With HSE06 on r²SCAN geometries, we obtain for an O atom (bonded to 4 Zn; 2.45 Å from the defect) at interstitial H (charge -1; as a hydroxyl; nearest metals Zn at 2.3 Å, Zn at 2.3 Å, Ga at 2.4 Å, Zn at 2.4 Å and Zn at 2.6 Å) in amorphous oxide of Ga and Zn in the atomic ratio 1:5 (remark: such values missed their lab check; a learned potential made the glass; it may ionize in a larger cell; metals trap two of the electrons, and in HSE06 such forms are almost never as stable as charge +1) a C_Q(¹⁷O) of -1.92 MHz.